compound & system & method & remark & result \\
\hline
hydroxylated (0001) surface of wurtzite ZnO with 5.6 bridging OH groups per nm² & I atom (in I3Sn; bonded to Sn, and to Zn of the surface; one of 2 alike) of the adsorbed product of the step O-H* + SnI4 → O-SnI3* + HI, adsorbed at a surface density of 0.92 × 10¹⁴ per cm² & HSE06 ΔSCF on r²SCAN+rVV10 geometries & not checked against measurements; the slab has an unscreened polarization field; the product may have lower forms & I 3d5/2 binding energy shift relative to I bonded to Sn in gas-phase SnI$_4$ -3.38 eV \\
rearranged form of amorphous Si3N4 with F and NH & one impact of a neutral 25 eV Br atom, incident along the normal, on a line that passes 1.77 Å from H 0.7 Å above the top and 1.30 Å from N at the top, slab at 0 K, depths below the host's highest atom, negative above it & r²SCAN molecular dynamics & one trajectory, not a mean; a learned potential made the glass & total kinetic energy of the slab atoms after 1.2 fs 0.00 eV; total kinetic energy of the slab atoms after 9.2 fs 0.01 eV; total kinetic energy of the slab atoms after 17.3 fs 0.04 eV; total kinetic energy of the slab atoms after 25.4 fs 0.38 eV; total kinetic energy of the slab atoms after 35.1 fs 2.76 eV; total kinetic energy of the slab atoms after 46 fs 6.60 eV \\
amorphous In-Zn oxide (In:Zn = 5:1) & In atom (bonded to 6 O; 2.51 Å from the defect) at interstitial H (charge -1; as H on metal; nearest metals In at 1.8 Å, In at 2.3 Å, In at 2.5 Å, In at 3.1 Å and In at 3.1 Å) & LAK on r²SCAN geometries & such values missed their lab check, which had only other elements; a learned potential made the glass; usually not the lowest form at this charge; includes a lasting rearrangement of the glass & ¹¹⁵In NMR quadrupolar coupling parameter C_Q 264 MHz \\
aqueous-phase hydrolysis of the Hf-O linkage by water in the Hf(OH)$_3$-OHf(OH)$_3$ cluster representing HfO$_2$ & pure-water hydrolysis, 4 explicit water molecules added & PBE0-D3(BJ)/SMD//B3LYP-D4 & this method missed its lab check; the metal has fewer neighbors than in many solids, so may react far more easily than its film; the metal may hold too few waters; ωB97M-V's barriers on metals are below measured ones; forms with a further bridge, which can be much lower, were left out & maximum Gibbs energy rise from the reactants or any minimum to a later transition state at 25 °C 59.9 kJ mol⁻¹; log10 k (Eyring, per bond, k in s⁻¹, 25 °C, pure water) 2.3 \\